orthorhombic GaIn7P8 (Fmm2), neutral P antisite on the In site (site 1 of 3), 32-atom cell / HSE06 (remark: doubtful) / net spin moment of the cell 0.250 μB / largest spin moment on one atom 0.043 μB
tetragonal AuKH3 (I4/mmm), Ca atom occupying a K lattice site, 1 in 8 / mBEEF (remark: doubtful) / net spin moment of the cell 0.385 μB / largest spin moment on one atom 0.019 μB
triclinic Ru2CaBaO8 (P-1), N atom occupying an O lattice site (4-fold site), 1 in 24 / PBEsol / net spin moment of the cell 11 μB / largest spin moment on one atom 0.858 μB
Ruddlesden–Popper Ti2Sr3O7, Br atom occupying an O lattice site (site 2 of 3), 1 in 14 / PBEsol+U (remark: doubtful) / net spin moment of the cell 0.122 μB / largest spin moment on one atom 0.109 μB
Mg2GaSbN4 (Pmn21), Au substituting for Mg, 1 in 8 / EV93 / net spin moment of the cell 0.998 μB / largest spin moment on one atom 0.312 μB
BaMnS2O8 (P321), neutral O vacancy (4-fold site), 36-atom cell / LDA+U / net spin moment of the cell 15 μB / largest spin moment on one atom 4.642 μB
trigonal ZnCd2SeTe2 (P3m1), Br atom occupying a Se lattice site (next to 3 Cd and 1 Zn), 1 in 6 / r2SCAN (remark: doubtful) / net spin moment of the cell 0.387 μB / largest spin moment on one atom 0.026 μB
triclinic WK2O3S (P-1), P atom occupying a S lattice site, 1 in 4 / PBEsol / net spin moment of the cell 1 μB / largest spin moment on one atom 0.367 μB